Simulation summary

ωB97M-V//PBE0-D3(BJ) gives the gas-phase reaction CoCp(CO)2 + H2O → Co(OH)(CO)2 + CpH (remark: not checked against measurements; unsure, as CCSD(T) disagrees; a ground state's spin is unsure) a ΔH_rxn at 298 K of 141.2 kJ/mol, a reaction Gibbs free energy at 298 K and 1 bar of 121 kJ/mol, a reaction Gibbs free energy at 500 K and 1 bar of 107 kJ/mol and a reaction Gibbs free energy at 700 K and 1 bar of 93 kJ/mol.

PBE0-D3(BJ)//ωB97X-D3(BJ) gives the gas-phase insertion WOF4 + SiH2 → WO(SiH2F)F3 (remark: the same calculation in ωB97M-V missed its lab check on transition metals' reaction enthalpies) a ΔrH(298 K) of -232.1 kJ/mol.

rev-vdW-DF2//PBE0-D3(BJ) predicts that the gas-phase reaction Al(C2H5)2(CH3) → Al(C2H5)(CH3) + C2H5 (remark: not checked against measurements) has a ΔrH(298 K) of 298.9 kJ/mol.

ωB97M-V//ωB97X-D3(BJ) gives the gas-phase formation of Hf(OOH)Cl3 and HCl from HfCl4 and H2O2 by protonolysis (remark: this method missed its lab check on transition metals' reaction enthalpies) a ΔrH(298 K) of -0.9 kJ/mol, a ΔGr at 1 bar and 100 °C of -0.1 kJ/mol, a ΔGr at 1 bar and 200 °C of 0.0 kJ/mol, a ΔGr at 1 bar and 300 °C of 0.0 kJ/mol and a ΔGr at 1 bar and 400 °C of -0.2 kJ/mol.

CCSD(T)//PBE0-D3(BJ) gives the gas-phase reaction CH3C(CH2)NC(CH3)NCCH2 → CH3C(CH2)NCCH2 + CH2CNH (remark: not checked against measurements) a ΔrH(298 K) of 123.9 kJ/mol.

ωB97M-V//ωB97X-D3(BJ) predicts that the gas-phase abstraction Ru(cymene)(chd) + H → Ru(cyclo[C(C(CH3)2)CHCHC(CH3)CHCH])(chd) + H2 (chd: 1,3-cyclohexadiene, cymene: p-cymene) (remark: this method missed its lab check on transition metals' reaction enthalpies) has a ΔrH(298 K) of -60.7 kJ/mol, a ΔGr at 1 bar and 100 °C of -73.5 kJ/mol, a ΔGr at 1 bar and 200 °C of -77.0 kJ/mol, a ΔGr at 1 bar and 300 °C of -80.4 kJ/mol and a ΔGr at 1 bar and 400 °C of -83.8 kJ/mol.

rev-vdW-DF2//PBE0-D3(BJ) predicts that the gas-phase reaction Co(EtCp)2 → Co(cyclo[C(CH2)CHCHCHCH])(EtCp) + CH3 (remark: not checked against measurements; a ground state's spin is unsure) has a ΔrH(298 K) of 213.9 kJ/mol.

ωB97M-V//PBE0-D3(BJ) predicts that the gas-phase reaction Ir(MeCp)(chd) + NH3 → Ir(NH2)(chd) + MeCpH (chd: 1,3-cyclohexadiene) (remark: not checked against measurements) has a ΔH_rxn at 298 K of 200.5 kJ/mol, a reaction Gibbs free energy at 298 K and 1 bar of 187 kJ/mol, a reaction Gibbs free energy at 500 K and 1 bar of 177 kJ/mol and a reaction Gibbs free energy at 700 K and 1 bar of 167 kJ/mol.

PBE0-D3(BJ)//ωB97X-D3(BJ) predicts that IrCl3 + Si2H6 → Ir(SiH3)Cl2 + SiH3Cl (silylation, gas phase) (remark: not checked against measurements; strong spin-orbit coupling is left out) has a ΔrH(298 K) of -167.8 kJ/mol.

r²SCAN-D4//ωB97X-D3(BJ) predicts that the gas-phase abstraction Ti(N(CH3)2)4 + OH → Ti(CH3NCH2)(N(CH3)2)3 + H2O (remark: the same calculation in ωB97M-V missed its lab check on transition metals' reaction enthalpies) has a ΔrH(298 K) of -119.4 kJ/mol.

ωB97M(2)//PBE0-D3(BJ) gives the gas-phase reaction SiH2(NHtBu)2 → SiH2(NH2)(NHtBu) + Me2C=CH2 (remark: not checked against measurements) a ΔH_rxn at 298 K of 65.8 kJ/mol.

PBE0-D3(BJ)//ωB97X-D3(BJ) predicts that the gas-phase reaction HfI4 + Si(OCH3)(OSiH3)3 → Hf(OSi(OSiH3)3)I3 + CH3I (second reactant: a molecular model of a methoxy group; surface modeled: silica) (remark: not checked against measurements) has a ΔrH(298 K) of -72.0 kJ/mol.

r²SCAN-D4//ωB97X-D3(BJ) gives the gas-phase ligand-exchange reaction WO2Cl2 + BH3 → WH(O)2Cl + BH2Cl (remark: not checked against measurements) a ΔrH(298 K) of 35.1 kJ/mol.

CCSD(T)//PBE0-D3(BJ) gives the gas-phase reaction SiH2Cl2 + NH3 → SiH2Cl(NH2) + HCl a ΔH_rxn at 298 K of 25.7 kJ/mol.

ωB97M(2)//PBE0-D3(BJ) gives the gas-phase reaction WCl6 + HF → WFCl5 + HCl a ΔH_rxn at 298 K of -25.3 kJ/mol.

PW6B95-D3(BJ)//ωB97X-D3(BJ) gives the gas-phase protolysis Ir(EtCp)(chd) + CH3OH → Ir(CH3O)(chd) + EtCpH (EtCpH: 1-ethylcyclopentadiene, chd: 1,3-cyclohexadiene) (remark: the same calculation in ωB97M-V missed its lab check on transition metals' reaction enthalpies) a ΔrH(298 K) of 175.5 kJ/mol.

ωB97M-V//ωB97X-D3(BJ) gives the gas-phase ligand exchange Hf(CH3O)4 + Al(CH3)3 → Hf(CH3O)3(CH3) + Al(CH3O)(CH3)2 (remark: not checked against measurements) a ΔrH(298 K) of 22.7 kJ/mol, a ΔGr at 1 bar and 100 °C of 16.4 kJ/mol, a ΔGr at 1 bar and 200 °C of 13.6 kJ/mol, a ΔGr at 1 bar and 300 °C of 10.6 kJ/mol and a ΔGr at 1 bar and 400 °C of 7.4 kJ/mol.

optB88-vdW//PBE0-D3(BJ) predicts that the gas-phase reaction Co(iPr-amd)2 → Co(iPr-amd) + iPr-amd (iPr-amd: N,N'-diisopropylacetamidinate) (remark: not checked against measurements) has a ΔrH(298 K) of 366.1 kJ/mol.

ωB97M(2)//PBE0-D3(BJ) gives the gas-phase reaction SnCl4 + H2O → SnCl3(OH) + HCl (remark: not checked against measurements) a ΔH_rxn at 298 K of 52.4 kJ/mol.

optB88-vdW//PBE0-D3(BJ) predicts that the gas-phase reaction Ir(acac)(CO)2 → Ir(CO)2 + acac (acac: acetylacetonate) (remark: not checked against measurements; spin-orbit coupling is treated only roughly) has a ΔrH(298 K) of 437.6 kJ/mol.

r²SCAN-D4//ωB97X-D3(BJ) predicts that the gas-phase protolysis MoH2Cp2 + HCOOH → MoH(HCOO)Cp2 + H2 (remark: the same calculation in ωB97M-V missed its lab check on transition metals' reaction enthalpies) has a ΔrH(298 K) of -26.1 kJ/mol.

PBE0-D3(BJ)//ωB97X-D3(BJ) gives the gas-phase formation of ScBr2Cl and HBr from ScBr3 and HCl by protonolysis (remark: the same calculation in ωB97M-V missed its lab check on transition metals' reaction enthalpies) a ΔrH(298 K) of 1.6 kJ/mol.

r²SCAN-D4//PBE0-D3(BJ) predicts that the gas-phase reaction TaBr5 + NH3 → TaBr4(NH2) + HBr (remark: not checked against measurements) has a ΔH_rxn at 298 K of 19.4 kJ/mol.

ωB97M-V//PBE0-D3(BJ) predicts that the gas-phase reaction TaH5 + H2O → TaH4(OH) + H2 (remark: not checked against measurements) has a ΔH_rxn at 298 K of -193.1 kJ/mol, a reaction Gibbs free energy at 298 K and 1 bar of -185 kJ/mol, a reaction Gibbs free energy at 500 K and 1 bar of -181 kJ/mol and a reaction Gibbs free energy at 700 K and 1 bar of -177 kJ/mol.

optB88-vdW//PBE0-D3(BJ) predicts that the gas-phase reaction Mo(acac)3 → Mo(acac)2(CH3) + CH3C(O)CHCO (acac: acetylacetonate) (remark: not checked against measurements) has a ΔrH(298 K) of 302.9 kJ/mol.

r²SCAN-D4//PBE0-D3(BJ) gives the gas-phase reaction SiH3F → SiHF + H2 (remark: not checked against measurements) a ΔrH(298 K) of 217.9 kJ/mol.

r²SCAN-D4//PBE0-D3(BJ) gives the gas-phase reaction Al(OEt)3 + H2O → Al(OH)(OEt)2 + EtOH (remark: not checked against measurements) a ΔH_rxn at 298 K of -1.1 kJ/mol.

RPBE//PBE0-D3(BJ) gives the gas-phase reaction Al(C2H5)F2 → AlF2 + C2H5 (remark: not checked against measurements) a ΔrH(298 K) of 284.9 kJ/mol.

optB88-vdW//PBE0-D3(BJ) predicts that the gas-phase reaction AlClF2 → AlClF + F (remark: not checked against measurements) has a ΔrH(298 K) of 638.3 kJ/mol.

CCSD(T)//PBE0-D3(BJ) gives the gas-phase reaction HfH4 + H2O → HfH3(OH) + H2 (remark: not checked against measurements) a ΔH_rxn at 298 K of -217.3 kJ/mol.

PW6B95-D3(BJ)//ωB97X-D3(BJ) predicts that the gas-phase reaction MoOCl4 + Si(OCH3)(OSiH3)3 → MoO(CH3O)Cl3 + SiCl(OSiH3)3 (second reactant: a molecular model of a methoxy group; surface modeled: silica) (remark: not checked against measurements) has a ΔrH(298 K) of -16.7 kJ/mol.

r²SCAN-D4//PBE0-D3(BJ) gives the gas-phase reaction SbEt3 → SbHEt2 + C2H4 (remark: not checked against measurements) a ΔH_rxn at 298 K of 112.3 kJ/mol.